DFT results

compound	symmetry	system	functional	result
Ba2SnTiO6	Pmm2	on the lattice of Sr2SnTiO6	HSEsol	calculated lowest direct band-gap energy E_dir 3.997 eV
orthorhombic MnFeNi2P2	Pmn21	+2% uniaxial deformation along [100]	PBE	unit-cell parameter a 3.563 Å; unit-cell parameter b 5.613 Å; lattice parameter c 6.710 Å; crystal density 7.178 g/cm^3; mean nearest-neighbor separation 2.211 Å; d_min(Mn–first shell) 2.268 Å
rhombohedral cesium trichlorogermanate	R3m	under biaxial strain of -1.5% in the (0001) plane	GW (G0W0@LDA)	calculated lowest direct band-gap energy E_dir 3.580 eV
hexagonal AgAl4	P-6m2	-	PBEsol	unit-cell parameter a 2.883 Å; lattice parameter c 22.68 Å; crystal density 4.389 g/cm^3; mean nearest-neighbor separation 2.807 Å